Simulation summary

At the rVV10 level, a 2D form of InBiS (C2/m, No. 12) (5 layers) shows an electron effective mass m* of 0.10 m₀.
At the SevenNet-0 (machine-learned potential) level, Ru$_{2}$NiCuAl$_{4}$ (I4mm, No. 107) shows a G$_{VRH}$ of 35.51 GPa, an E$_{VRH}$ of 99.12 GPa, a C11 of 227.2 GPa, a C12 of 118.2 GPa, a C13 of 139.5 GPa and a C33 of 180.8 GPa.
According to GGA-PBEsol, a (111) film of Ir6Al2B (about 9 Å thick (on the ordered crystal's own axes), with Cd for the outermost Al) has a WF of 5.2 eV.
At the HSE06 level, TaCrAlC(11$\bar{2}$0) surface (P$\bar{6}$m2, No. 187) (6.0 Å film) shows a net spin moment of 0.6 μB/atom.
At the LDA (VWN) level, Ga$_{\mathrm{Hf}}$ in rock salt HfN (Fm$\bar{3}$m, No. 225) (1 in 16) shows a D(E) averaged from about 0.4 eV below to about 0.4 eV above E$_{F}$ of 0.303 states/eV per atom.
At the r²SCAN level, Ag$_{\mathrm{Au}}$ (next to 2 Au, 2 In and 3 Sn) in Au$_{4}$InSn$_{2}$ (Pbam, No. 55) (1 in 16) shows a lattice parameter along the a axis of 7.659 angstrom, a length of lattice vector b of 10.37 angstrom, a lattice parameter c of 4.021 angstrom, a ⟨d$_{NN}$⟩ (dopant site, 7-fold coordination) of 2.903 angstrom and a relative change in volume per atom of 0.061 %.
At the r2SCAN+rVV10 level, Y$_{2}$AuSi$_{2}$ (P4/mbm, No. 127) (remark: doubtful: it includes the strain energy of another functional's geometry) shows a formation enthalpy of -0.9 eV/atom.
According to PET-OMat-S (machine-learned potential), Zr$_{3}$Fe$_{2}$Cu (P4/mmm, No. 123) has a G$_{VRH}$ of 43.03 GPa, an E$_{VRH}$ of 116.1 GPa, a C11 of 201.9 GPa, a C12 of 87.02 GPa, a C13 of 98.14 GPa and a C33 of 186.6 GPa.
At the N12 level, TiNbO$_{4}$(100) surface (Pmma, No. 51) (5.8 Å film) shows a net spin moment of 0.1 μB/atom.
At the GGA-PBEsol level, a (100) slab of Nb$_{3}$W$_{4}$Mo$_{4}$ (about 14 Å thick (on the ordered crystal's own axes), with Co for the outermost W) shows a mean NN distance of 2.564 angstrom, an out-of-plane distance between the outermost atoms of 12.10 angstrom and a shortest interatomic distance between a substituted site and the remainder of the film of 2.342 angstrom.
At the BEEF-vdW level, Cd$_{3}$Zn$_{3}$S$_{4}$Se$_{2}$ (Cm, No. 8) shows a volume per atom of 25 Å³ per atom.
According to GGA-PBEsol, Zr$_{2}$CoSi (Pmc2$_{1}$, No. 26) has a D(E) averaged from about 0.2 eV below to about 0.2 eV above E$_{F}$ of 1.017 states/eV per atom, a G$_{VRH}$ of 57.10 GPa, an E$_{VRH}$ of 152.2 GPa, a Hill-averaged Poisson ratio of 0.332, a longitudinal sound velocity v$_{l}$ (polycrystalline) of 5.841 km s⁻¹ and a polycrystalline transverse sound velocity of 2.927 km s⁻¹.
According to PET-MAD-S 1.6 (machine-learned potential), In$_{6}$P$_{2}$As$_{3}$Sb(110) surface (P2/m, No. 10) (3.4 Å film) has a surface energy of 0.7 J m⁻².
According to GGA-PBEsol, a (100) slab of BaCoSi$_{2}$ (about 10 Å thick (on the ordered crystal's own axes), with Sr for the outermost Ba) has a WF of 3.5 eV.
According to TASK, Ba$_{2}$CoB$_{2}$O$_{6}$(100) surface (C2/m, No. 12) (12.5 Å film) (remark: not the ground state) has a maximum spin magnetic moment on a single atom of 2.756 Bohr magnetons.
At the HSE06 level, a neutral H interstitial in SrMg3Ag2 (P6/mmm) (36-atom cell, from the pure elements) (remark: doubtful: it includes the strain energy of another functional's geometry) shows a formation energy of -0.4 eV.
According to r2SCAN+SOC, Vac$_{\mathrm{Nb}}^{×}$ (site 5 of 6) in Nb$_{10}$Ga$_{3}$Sn$_{3}$ (P1, No. 1) (32-atom cell) has a D(E) averaged from about 0.4 eV below to about 0.4 eV above E$_{F}$ of 0.582 states/eV per atom.
At the LDA level, K2YSbS4 (P2/m) shows a computed widest gap in the density of states around E$_{F}$ of 1.571 eV and a computed HOMO-LUMO gap of 1.571 eV.
At the PBEsol+D3(BJ) level, ordered In$_{0.6}$Ga$_{0.4}$As$_{0.2}$Sb$_{0.8}$(010) surface (Cm, No. 8) (6.7 Å film) (remark: doubtful: it includes the strain energy of another functional's geometry) shows a surface energy of 0.8 J m⁻².
At the GGA-PBEsol level, Pb$_{\mathrm{Al}}$ (next to 9 Al and 3 Ga) in Ag$_{3}$Ga$_{2}$Al$_{6}$ (R$\bar{3}$m, No. 166) (1 in 24) (remark: doubtful) shows a D(E) averaged from about 0.4 eV below to about 0.4 eV above E$_{F}$ of 0.335 states/eV per atom.
At the WC level, Au substituting for Pt in Nb6PtAg (Pm-3) (1 in 4) shows a D(E) averaged from about 0.4 eV below to about 0.4 eV above E$_{F}$ of 1.096 states/eV per atom.
According to MACE-MPA-0 (machine-learned potential), Vac$_{\mathrm{Y}}^{×}$ in SrYPt$_{2}$P$_{2}$ (P$\bar{3}$m1, No. 164) (24-atom cell, from the pure elements) has a formation energy of 4.6 eV.
According to MACE-MPA-0 (machine-learned potential), Zr$_{2}$TiPt$_{2}$Ni (P2$_{1}$/m, No. 11) has a volume per atom of 18 Å³ per atom.
According to AM05, MgZn$_{2}$Te$_{3}$(110) surface (C222$_{1}$, No. 20) (11.8 Å film) has an electron affinity χ of 3.4 eV.